Simulation summary

* AgBSe2 (110) in I-42d, No. 122, film thickness 4.0 Å: HSE06+BSE binding energy of the lowest Q = 0 exciton 1.236 eV, excitation energy of the lowest-lying bright excitonic state 2.213 eV
* H2Cd2O3 in P-3m1, No. 164, two-dimensional structure, number of layers: 1: G0W0+BSE binding energy of the lowest Q = 0 exciton 0.887 eV, excitation energy of the lowest-lying bright excitonic state 1.711 eV
* Sc2C3N6 in R32: HSE06+BSE binding energy of the lowest Q = 0 exciton 0.561 eV, excitation energy of the lowest-lying bright excitonic state 3.648 eV, 589 nm refractive index with excitonic contributions included 2.360
* ScYO4 in Cm, No. 8: HSE06+BSE binding energy of the lowest Q = 0 exciton 1.315 eV, excitation energy of the lowest-lying bright excitonic state 4.080 eV, optical reflectivity at a wavelength of 589 nm 12.73 %, index of refraction at 589 nm 2.110
* TiBaP2O8 in P-3, No. 147: HSE06+BSE binding energy of the lowest Q = 0 exciton 1.233 eV, excitation energy of the lowest-lying bright excitonic state 3.678 eV, strong-absorption edge at α = 10 × 10⁴ cm⁻¹ 3.711 eV, optical reflectivity at a wavelength of 589 nm 11.09 %, index of refraction at 589 nm 1.998
* BiCdRbBr6 in P312, No. 149: HSE06+BSE binding energy of the lowest Q = 0 exciton 1.037 eV, excitation energy of the lowest-lying bright excitonic state 3.494 eV, 589 nm refractive index with excitonic contributions included 2.186
* Mo2SSe2Te in Cm, No. 8, two-dimensional structure, number of layers: 1: HSE06+BSE binding energy of the lowest Q = 0 exciton 0.497 eV, excitation energy of the lowest-lying bright excitonic state 1.438 eV
* KTaO3 in Pm-3m: HSE06+BSE binding energy of the lowest Q = 0 exciton 0.442 eV, 589 nm refractive index with excitonic contributions included 2.339; vs experiment: refractive index = 2.216 (single crystal)
* SnTeS4 in Pmn21, sheet, 1 layer: HSE06+BSE binding energy of the lowest Q = 0 exciton 0.490 eV, excitation energy of the lowest-lying bright excitonic state 1.290 eV
* CdLaAgF6 in P-6, No. 174: HSE06+BSE (remark: doubtful) binding energy of the lowest Q = 0 exciton 1.313 eV, 589 nm refractive index with excitonic contributions included 1.656
* SrBaNa2B2O6 in Cm, No. 8: G0W0+BSE binding energy of the lowest Q = 0 exciton 0.797 eV, 589 nm refractive index with excitonic contributions included 1.763
* ZrNH (110) in F-43m, No. 216, film thickness 3.5 Å: HSE06+BSE binding energy of the lowest Q = 0 exciton 1.313 eV, excitation energy of the lowest-lying bright excitonic state 2.476 eV
* scheelite-type ZrSiO4: HSE06+BSE binding energy of the lowest Q = 0 exciton 0.783 eV, excitation energy of the lowest-lying bright excitonic state 5.247 eV, 589 nm refractive index with excitonic contributions included 2.122; vs experiment: ZrSiO4 (phase not stated): refractive index = 1.96 (mean index)
* Ti3SrO7 in P2_1/m, No. 11: evGW0+BSE binding energy of the lowest Q = 0 exciton 0.623 eV, optical reflectivity at a wavelength of 589 nm 13.24 %, index of refraction at 589 nm 2.144
* ScRa2SbO6 in Fm-3m, No. 225: HSE06+BSE binding energy of the lowest Q = 0 exciton 0.466 eV, 589 nm refractive index with excitonic contributions included 2.176
* Be4SeO7 in R3, No. 146: HSE06+BSE binding energy of the lowest Q = 0 exciton 1.276 eV, excitation energy of the lowest-lying bright excitonic state 3.472 eV, 589 nm refractive index with excitonic contributions included 2.082